First-principles data

LaFeAl (P4/nmm) by r2SCAN+rVV10 → magnetic moment 0.00 μB per atom
SrNbWO₆ (Pmn2₁) by DFT (r2SCAN) (remark: the magnetic order is undecided) → magnetic moment 0.03 μB per atom
Ba3V2O7 (P21/m) by DFT (r2SCAN) → magnetic moment 0.00 μB per atom
InWN3 (Pna21) by DFT (r2SCAN) → magnetic moment 0.00 μB per atom
NaCdBi (F4̄3m) by r2SCAN+rVV10 → magnetic moment 0.00 μB per atom
Sc₄B₃Bi (Cmme) by DFT (r2SCAN) → magnetic moment 0.03 μB per atom
MgGe₂Se₅ (C2) by r2SCAN+rVV10 → magnetic moment 0.00 μB per atom
AuV₃O₆ (Cmc2₁) by r2SCAN+U (remark: the magnetic order is undecided) → magnetic moment 0.31 μB per atom
Sr₃HfO₅ (Fm3̄m) by DFT (r2SCAN) → magnetic moment 0.00 μB per atom
Cu₆Sn₅O₁₆ (P1̄) by r2SCAN+rVV10 → magnetic moment 0.00 μB per atom
Ni3Cu3Te (Amm2) by DFT (r2SCAN) (remark: the magnetic order is undecided) → magnetic moment 0.00 μB per atom
SrZr₂NbN₅ (P1̄) by DFT (r2SCAN) → magnetic moment 0.00 μB per atom